First-principles data

| crystal | symmetry | system | functional | remark | result |
|---|---|---|---|---|---|
| Pb3 Rh8 Sc6 | P3m1 | (0001) facet | DFT-r2SCAN | on the Sc side of (0001), with the saddle 1.04 eV below the gas | activation barrier E_a for dissociative adsorption of H2O(g) calculated with the r2SCAN functional 0.00 eV |
| N6 Zr5 | R-3m | (0001) facet | DFT-r2SCAN | on (0001), O next to Zr, H to N | activation barrier E_a for dissociative adsorption of H2O(g) calculated with the r2SCAN functional 0.27 eV; activation barrier E_a for H2O(ads) dissociation calculated with the r2SCAN functional 0.67 eV; H2O dissociation TS energy (r2SCAN) 0.27 eV |
| TiTaAuB | Cmcm | (010) surface | DFT-r2SCAN | on (010), O next to Ti, H to Au and Ti | activation barrier E_a for dissociative adsorption of H2O(g) calculated with the r2SCAN functional 0.83 eV; activation barrier E_a for H2O(ads) dissociation calculated with the r2SCAN functional 1.11 eV; H2O dissociation TS energy (r2SCAN) 0.83 eV; DFT-r2SCAN energy of side-by-side H2O dissociation products -0.42 eV |
| Au1 C2 Nb2 S1 Ta1 | R3m | (0001) facet | DFT-r2SCAN | on the Au side of (0001), next to Au | activation barrier E_a for dissociative adsorption of H2O(g) calculated with the r2SCAN functional 1.42 eV; activation barrier E_a for H2O(ads) dissociation calculated with the r2SCAN functional 1.68 eV; H2O dissociation TS energy (r2SCAN) 1.42 eV; DFT-r2SCAN energy of side-by-side H2O dissociation products 0.95 eV |
| LiMgMnIn12Ga2As16 | Fmm2 | (010) surface | DFT-r2SCAN | on the InAs side of (010), O next to In, H to As | activation barrier E_a for dissociative adsorption of H2O(g) calculated with the r2SCAN functional 0.26 eV; H2O dissociation TS energy (r2SCAN) 0.26 eV; DFT-r2SCAN energy of side-by-side H2O dissociation products 0.14 eV |
| Ru7 W1 | P-6m2 | (0001) facet | DFT-r2SCAN | on the WRu3 side of (0001), with the saddle 0.13 eV below the gas | activation barrier E_a for dissociative adsorption of H2O(g) calculated with the r2SCAN functional 0.00 eV |
| Co1 Ir2 Mo1 | Cmcm | (0 0 1) facet | DFT-r2SCAN | on (001), with the saddle 0.26 eV below the gas | activation barrier E_a for dissociative adsorption of H2O(g) calculated with the r2SCAN functional 0.00 eV |
| Ga3 La1 Ni1 | I4mm | (1 1 2) facet | DFT-r2SCAN | on the Ni side of (112), with the saddle 0.24 eV below the gas | activation barrier E_a for dissociative adsorption of H2O(g) calculated with the r2SCAN functional 0.00 eV |
| Mo7 Nb1 | P4/mmm | (1 0 0) facet | DFT-r2SCAN | on the NbMo3 side of (100), with the saddle 0.39 eV below the gas | activation barrier E_a for dissociative adsorption of H2O(g) calculated with the r2SCAN functional 0.00 eV |
| Cr2 Nb1 O6 | P42/mnm | (1 1 0) facet | the study of a molecule's splitting in DFT (r2SCAN, on a path from the gas that only a learned potential relaxed) | on (110) | activation barrier E_a for dissociative adsorption of H2O(g) calculated with the r2SCAN functional 0.00 eV |
| As16 In14 Li1 Mg1 Mn1 | C2 | (0 1 1) facet | DFT-r2SCAN | on the MgIn3As4 side of (011), O next to In, H to As | activation barrier E_a for dissociative adsorption of H2O(g) calculated with the r2SCAN functional 0.09 eV; activation barrier E_a for H2O(ads) dissociation calculated with the r2SCAN functional 1.10 eV; H2O dissociation TS energy (r2SCAN) 0.09 eV; DFT-r2SCAN energy of side-by-side H2O dissociation products -0.28 eV |
| Cu1 Ni1 O2 | R-3m | (01-12) facet | DFT-r2SCAN | on (01−12), with the saddle 0.21 eV below the gas | activation barrier E_a for dissociative adsorption of H2O(g) calculated with the r2SCAN functional 0.00 eV |
| Hf2TiOs2Pd2 | I4/mmm | (001) surface | DFT-r2SCAN | on (001), next to Pd | activation barrier E_a for dissociative adsorption of H2O(g) calculated with the r2SCAN functional 0.58 eV; activation barrier E_a for H2O(ads) dissociation calculated with the r2SCAN functional 1.00 eV; H2O dissociation TS energy (r2SCAN) 0.58 eV |
| LiNi2Sn2 | P-3m1 | (11-20) surface | DFT-r2SCAN | on (11−20), O next to Li, H to Ni | activation barrier E_a for dissociative adsorption of H2O(g) calculated with the r2SCAN functional 0.19 eV; activation barrier E_a for H2O(ads) dissociation calculated with the r2SCAN functional 0.92 eV; H2O dissociation TS energy (r2SCAN) 0.19 eV |
| Nb5 Te1 | Cmmm | (0 1 0) facet | DFT-r2SCAN | on the Nb side of (010), with the saddle 0.56 eV below the gas | activation barrier E_a for dissociative adsorption of H2O(g) calculated with the r2SCAN functional 0.00 eV |
| Pd13Tl3 | Amm2 | (010) surface | DFT-r2SCAN | on the Pd side of (010), next to Pd | activation barrier E_a for dissociative adsorption of H2O(g) calculated with the r2SCAN functional 0.26 eV; activation barrier E_a for H2O(ads) dissociation calculated with the r2SCAN functional 0.73 eV; H2O dissociation TS energy (r2SCAN) 0.26 eV; DFT-r2SCAN energy of side-by-side H2O dissociation products -0.40 eV |
| Ti3TaN4 | Pm-3m | (100) surface | DFT-r2SCAN | on the TiTaN2 side of (100), with the saddle 0.38 eV below the gas | activation barrier E_a for dissociative adsorption of H2O(g) calculated with the r2SCAN functional 0.00 eV |
| Fe2Co6Al17Ge3 | Amm2 | (100) surface | DFT-r2SCAN | on the second side of (100), with the saddle 0.56 eV below the gas | activation barrier E_a for dissociative adsorption of H2O(g) calculated with the r2SCAN functional 0.00 eV |
| N2 Ti4 Zn1 | Cmcm | (1 3 0) facet | DFT-r2SCAN | on (130), with the saddle 0.56 eV below the gas | activation barrier E_a for dissociative adsorption of H2O(g) calculated with the r2SCAN functional 0.00 eV |
| Al1 B6 Ta2 | P6/mmm | (0001) facet | DFT-r2SCAN | on (0001), with the saddle 0.05 eV below the gas | activation barrier E_a for dissociative adsorption of H2O(g) calculated with the r2SCAN functional 0.00 eV |
| C2 Pb2 Zr3 | R-3m | (0001) facet | DFT-r2SCAN | on (0001), next to Pb | activation barrier E_a for dissociative adsorption of H2O(g) calculated with the r2SCAN functional 1.39 eV; activation barrier E_a for H2O(ads) dissociation calculated with the r2SCAN functional 1.49 eV; H2O dissociation TS energy (r2SCAN) 1.39 eV; DFT-r2SCAN energy of side-by-side H2O dissociation products 0.99 eV |
| Ni3 S2 | R32 | (10-11) facet | DFT-r2SCAN | on (10−11), nearest to Ni | activation barrier E_a for dissociative adsorption of H2O(g) calculated with the r2SCAN functional 0.93 eV; activation barrier E_a for H2O(ads) dissociation calculated with the r2SCAN functional 1.53 eV; H2O dissociation TS energy (r2SCAN) 0.93 eV; DFT-r2SCAN energy of side-by-side H2O dissociation products 0.92 eV |
| Au2 Hf3 N2 | Pmmn | (0 0 1) facet | DFT-r2SCAN | on (001), next to Au | activation barrier E_a for dissociative adsorption of H2O(g) calculated with the r2SCAN functional 1.09 eV; activation barrier E_a for H2O(ads) dissociation calculated with the r2SCAN functional 1.45 eV; H2O dissociation TS energy (r2SCAN) 1.09 eV; DFT-r2SCAN energy of side-by-side H2O dissociation products 0.51 eV |
| C10 Hf15 Pb6 | P-3m1 | (0001) facet | DFT-r2SCAN | on (0001), next to Pb | activation barrier E_a for dissociative adsorption of H2O(g) calculated with the r2SCAN functional 1.75 eV; activation barrier E_a for H2O(ads) dissociation calculated with the r2SCAN functional 1.85 eV; H2O dissociation TS energy (r2SCAN) 1.75 eV; DFT-r2SCAN energy of side-by-side H2O dissociation products 1.41 eV |